Simulation summary

| compound | space group | case | theory | remark | result |
|---|---|---|---|---|---|
| olivine Mg₂SiO₄ | - | conduction-band electrons | r2SCAN + spin-orbit coupling | - | Seebeck coefficient (1e+18 cm⁻³ doping, 300 K) -384 μV/K; Seebeck coefficient (1e+19 cm⁻³ doping, 300 K) -195 μV/K; Seebeck coefficient (1e+20 cm⁻³ doping, 300 K) -59 μV/K |
| SrAg₂SnSeS₃ | P1 | - | r2SCAN+rVV10 | - | specific heat c_v at 298 K 0.315 kJ/(kg K) |
| YCuMgTe3 | P21/m | holes | r2SCAN + spin-orbit coupling | The undoped crystal's own electrons and holes change the coefficient by 10 μV/K or more up to 10¹⁸ per cm³ at 600 K and up to 10¹⁹ at 900 K, and the second set's often at heavier doping and lower temperature too. Those values hang on the gap, and on giving electrons and holes the same relaxation time. r2SCAN usually makes a gap too narrow. HSE06 gives these bands a gap of 0.88 eV | Seebeck coefficient (1e+18 cm⁻³ doping, 900 K) 64 μV/K; Seebeck coefficient (1e+19 cm⁻³ doping, 900 K) 331 μV/K; Seebeck coefficient (1e+20 cm⁻³ doping, 900 K) 200 μV/K; Seebeck coefficient (1e+21 cm⁻³ doping, 900 K) 47 μV/K |
| Ba2PdH4 | Pnma | electrons | HSE06 + spin-orbit coupling | - | Seebeck coefficient (1e+18 cm⁻³ doping, 600 K) -671 μV/K; Seebeck coefficient (1e+19 cm⁻³ doping, 600 K) -474 μV/K; Seebeck coefficient (1e+20 cm⁻³ doping, 600 K) -282 μV/K; Seebeck coefficient (1e+21 cm⁻³ doping, 600 K) -126 μV/K |
| Li₂B₁₀H₁₀ | P6₄22 | - | r2SCAN | - | maximum effective transverse piezoelectric coefficient e_31,f 0.03 C/m²; maximum energy harvesting figure of merit 0.02 GPa |
| ScIrO₄ | P2₁/c | - | r2SCAN | - | mean force-constant self-term for Sc 201 N/m; mean force-constant self-term for Ir 632 N/m; mean force-constant self-term for O 221 N/m |
| ordered Hf₀.₈₇₅Ti₀.₁₂₅O₂ | P1 | - | r2SCAN | signs depend on the cell's orientation | piezoelectric matrix element e31 (stress-charge form) 0.25 C/m²; piezoelectric matrix element e32 (stress-charge form) -0.05 C/m²; piezoelectric matrix element e33 (stress-charge form) 0.07 C/m²; piezoelectric matrix element e34 (stress-charge form) 0.77 C/m²; piezoelectric matrix element e35 (stress-charge form) -0.22 C/m²; piezoelectric matrix element e36 (stress-charge form) -0.09 C/m² |
| FeAsP | Pmn21 | - | r2SCAN | - | stiffness matrix element C11 292 GPa; stiffness matrix element C12 110 GPa; stiffness matrix element C13 31.2 GPa; stiffness matrix element C22 381 GPa; stiffness matrix element C23 75.2 GPa; stiffness matrix element C33 423 GPa |
| Ag₂ZnIn₂S₅ | Cm | - | HSE06 + spin-orbit coupling | - | intrinsic carrier concentration at 900 K 1.6e+16 per cm³ |
| HgCd₅O₆ | C2/m | - | r2SCAN | - | F_vib including zero-point energy at 50 K 40 meV atom⁻¹; F_vib including zero-point energy at 100 K 36 meV atom⁻¹; F_vib including zero-point energy at 200 K 20 meV atom⁻¹; F_vib including zero-point energy at 298 K -6 meV atom⁻¹; F_vib including zero-point energy at 600 K -127 meV atom⁻¹; F_vib including zero-point energy at 1000 K -346 meV atom⁻¹ |
| MgZn2S3 | Cmc21 | - | r2SCAN | - | position of the strongest Raman peak 126 1/cm; percentage contribution of the strongest mode to the total integrated Raman intensity 16; Raman efficiency dS/dΩ of the most intense line 8.6 ×10⁻⁹ per cm per sr; total Raman scattering efficiency 52 ×10⁻⁹ per cm per sr; ⟨ε_∞⟩ 4.77 |
| K₃V(O₂)₄ | I-42m | - | r2SCAN | - | F_vib including zero-point energy at 50 K 62 meV atom⁻¹; F_vib including zero-point energy at 100 K 59 meV atom⁻¹; F_vib including zero-point energy at 200 K 46 meV atom⁻¹; F_vib including zero-point energy at 298 K 24 meV atom⁻¹; F_vib including zero-point energy at 600 K -78 meV atom⁻¹; F_vib including zero-point energy at 1000 K -269 meV atom⁻¹ |
| ZnTiN₂ | I-42d | - | r2SCAN | - | F_vib including zero-point energy at 50 K 73 meV atom⁻¹; F_vib including zero-point energy at 100 K 71 meV atom⁻¹; F_vib including zero-point energy at 200 K 63 meV atom⁻¹; F_vib including zero-point energy at 298 K 49 meV atom⁻¹; F_vib including zero-point energy at 600 K -32 meV atom⁻¹; F_vib including zero-point energy at 1000 K -192 meV atom⁻¹ |
| BaIn₂(P₂O₇)₂ | C2/c | conduction-band electrons | r2SCAN + spin-orbit coupling | - | Seebeck coefficient (1e+18 cm⁻³ doping, 900 K) -550 μV/K; Seebeck coefficient (1e+19 cm⁻³ doping, 900 K) -354 μV/K; Seebeck coefficient (1e+20 cm⁻³ doping, 900 K) -169 μV/K |
| La₃Y₅O₁₂ | P1 | - | r2SCAN | signs depend on the cell's orientation | piezoelectric coefficient d31 0.1 pC/N; piezoelectric coefficient d32 -0.1 pC/N; piezoelectric coefficient d33 0.3 pC/N; piezoelectric coefficient d34 1.3 pC/N; piezoelectric coefficient d35 0.7 pC/N; piezoelectric coefficient d36 0.3 pC/N |
| BiCoTeO6 | P-31c | - | r2SCAN+U | - | largest phonon frequency in the Brillouin zone 724 1/cm; average phonon frequency 386 1/cm; Debye temperature from the mean lattice vibrational frequency 740 K; largest gap in the phonon spectrum 96 1/cm; zero-point energy 71.8 meV atom⁻¹; specific heat c_v at 298 K 0.335 kJ/(kg K) |